Simulation summary

r²SCAN ΔSCF on r²SCAN+rVV10 geometries gives a surface Al atom (bonded to 5 O, and to O of the adsorbate; 2.0 Å below the adsorbate-free surface's top heavy atom) beside intact adsorbed SiMe3(OH) on amorphous Al2O3 with 7.2 OH per nm² (coverage 0.90 per nm²) (remark: its lab check passed, but had no case like this; one small patch, and a learned potential made the glass; the surface is metastable, as it has a lower form; its calibration, in a metal, may not carry over) a core-level Al 2p3/2 binding energy (from the vacuum level of the adsorbate-free surface, calibrated to one measured line) of 79.99 eV.
r²SCAN ΔSCF on r²SCAN+rVV10 geometries predicts that an Al atom (in C4H10Al; bonded to 2 C, and to 2 N of the surface) of the adsorbed product of the step N-H* + AlEt3 → N-AlEt2* + C2H6 on AlN(10-10) surface with every topmost Al capped by one NH2 and every topmost N by one H (surface coverage 1.08 nm⁻²) (remark: its lab check passed, but had no case like this; its calibration, in a metal, may not carry over; the product may have lower forms) has a core-level Al 2p3/2 binding energy (from the vacuum level of the adsorbate-free surface, calibrated to one measured line) of 77.08 eV.
PBEsol ΔSCF on r²SCAN+rVV10 geometries gives a surface Al atom (bonded to 6 Ru, and to 2 O of the adsorbate; 0.2 Å above the adsorbate-free surface's top heavy atom) beside reacted O2 (split into 2 × O (on Al and Ru)) on bare RuAl(110) (coverage 1.00 per nm²) (remark: its lab check passed, but had no case like this; its calibration, in a metal, may not carry over; other products may be lower) a core-level Al 2p3/2 binding energy (from the Fermi level, calibrated to one measured line) of 72.44 eV.
r²SCAN ΔSCF on r²SCAN+rVV10 geometries gives an Al atom (bonded to 3 C, and to O of the surface) of intact adsorbed AlEt3 on α-cristobalite SiO2(101) with 4.9 single silanols per nm² (coverage 0.61 per nm²) (remark: its lab check passed, but had no case like this; its calibration, in a metal, may not carry over) a core-level Al 2p3/2 binding energy (from the vacuum level of the adsorbate-free surface, calibrated to one measured line) of 77.53 eV.
r²SCAN ΔSCF on r²SCAN+rVV10 geometries predicts that a surface Al atom (bonded to 6 Ni and 4 Al, and to O of the adsorbate; 0.1 Å above the adsorbate-free surface's top heavy atom) beside intact adsorbed NO on bare NiAl (110) substrate (surface coverage 1.08 nm⁻²) (remark: its lab check passed, but had no case like this; its calibration, in a metal, may not carry over) has a core-level Al 2p3/2 binding energy (from the Fermi level, calibrated to one measured line) of 73.06 eV.
RPBE ΔSCF on r²SCAN+rVV10 geometries predicts that an Al atom (in C4H10Al; bonded to 2 C, and to 2 O of the surface) of reacted AlEt3 (split into C4H10Al (on O) and C2H5 (on Mo)) on Mo(110) with half a monolayer of O adsorbed at three-fold hollows in a (2×1) pattern (surface coverage 0.89 nm⁻²) (remark: its lab check passed, but had no case like this; its calibration, in a metal, may not carry over; other products may be lower) has a core-level Al 2p3/2 binding energy (from the Fermi level, calibrated to one measured line) of 73.09 eV.
r²SCAN ΔSCF on r²SCAN+rVV10 geometries predicts that a surface Al atom (bonded to 9 Al, and to Hf of the adsorbate; level with the adsorbate-free surface's top heavy atom; one of 2 alike) beside intact adsorbed HfCl4 on clean Al(111) surface (surface coverage 0.91 nm⁻²) (remark: its lab check passed, but had no case like this) has a core-level Al 2p3/2 binding energy (from the Fermi level, calibrated to one measured line) of 72.40 eV, a core-level Al 2p3/2 binding-energy shift (relative to the substrate's own line) of -0.25 eV, an initial-state part of the Al 2p3/2 shift (relative to the substrate's own line) of -0.27 eV and a final-state (screening) part of the Al 2p3/2 shift (relative to the substrate's own line) of 0.02 eV.
r²SCAN ΔSCF on r²SCAN+rVV10 geometries predicts that an Al atom (in C2H6Al; bonded to 2 C, and to 3 Ru of the surface) of the adsorbed product of the step AlMe3 → AlMe2* + Me* on bare Ru(0001) (coverage 0.99 per nm²) (remark: its lab check passed, but had no case like this; its calibration, in a metal, may not carry over; the product may have lower forms) has a core-level Al 2p3/2 binding energy (from the Fermi level, calibrated to one measured line) of 72.48 eV.